Computed values

compound & symmetry & system & method & remark & result \\
\hline
TiIn$_2$O$_5$ & Pnma, orthorhombic & V$_{\mathrm{Ti}}$ defect & DFT-HSE06 & - & charge-state transition level (4+/3+) referenced to the VBM 0.53 eV \\
BiB$_2$O$_4$F & P3$_2$, trigonal & V$_{\mathrm{Bi}}$ defect & DD-RSH-CAM & - & charge-state transition level (+/0) referenced to the VBM 2.80 eV \\
rutile TiO$_2$ & P4$_2$/mnm, tetragonal & Ti$_{\mathrm{i}}$ defect & r2SCAN with HSE06 band edges & further charges may be stable & charge-state transition level (4+/3+) referenced to the VBM 2.81 eV; charge-state transition level (4+/3+) under the CBM 0.57 eV; charge-state transition level (3+/2+) under the CBM 0.51 eV \\
HgCu$_2$SiTeS$_3$ & Cm, monoclinic & F$_{\mathrm{S}}$ defect, site 4b at 0.35 0.28 0.21 & DD-RSH-CAM & further charges may be stable & charge-state transition level (+/−) referenced to the VBM 1.27 eV; charge-state transition level (+/−) under the CBM 0.19 eV \\